DFT results

Pb2MoWO8 in I-4 | HSE06@PBE | computed widest gap near the Fermi level: 4.203 eV | computed gap between filled and empty levels: 4.203 eV
InGaO3 in R32 | PW91 | computed widest gap near the Fermi level: 1.627 eV | computed gap between filled and empty levels: 1.627 eV [experimental value: InGaO3 (β-Ga2O3 type, C2/m): band gap = 3.3 eV (approximate)]
rhombohedral LiRuF<sub>6</sub> in R-3, Co substituting for Ru, 1 in 4 | GGA-PBE (remark: doubtful: the moment doesn't fit the electron count, so bands are partly filled on this k-mesh) | computed widest gap near the Fermi level: 0.998 eV | computed gap between filled and empty levels: 0.000 eV
tetragonal Ga<sub>4</sub>PAs<sub>2</sub>Sb in I-4, Ge substituting for Sb, 1 in 4 | DFT-LDA | computed widest gap near the Fermi level: 0.355 eV | computed gap between filled and empty levels: 0.000 eV